Simulation summary

## wolframite-type ScTaO4 (P2/c), Hf substituting for Ta, 12.5% Hf
DFT-r2SCAN results
total magnetic moment per cell: 1 Bohr magnetons
maximum local spin moment: 0.157 Bohr magnetons

## In2GaTeSe2 (P3m1), Si_Ga (next to 1 In and 3 Se), dopant: Si, 16.7%
PBEsol+D3 results
remark: doubtful
total magnetic moment per cell: 0.249 Bohr magnetons
maximum local spin moment: 0.035 Bohr magnetons

## U2Ir2Sn (P4/mbm), V_Sn^0, 30 atoms/cell
DFT-r2SCAN results
remark: doubtful
total magnetic moment per cell: 23.43 Bohr magnetons

## β-molybdenum disilicide, Gd_Mo, 1 in every 9 substituted
PBEsol+SOC results
remark: doubtful
total magnetic moment per cell: 7.083 Bohr magnetons
maximum local spin moment: 6.737 Bohr magnetons
largest single-atom μ_orb (magnitude): 0.003 Bohr magnetons